r2SCAN gives ThMgGe2 (space group I4/mmm) a mean atomic volume of 22.8 Å³ per atom.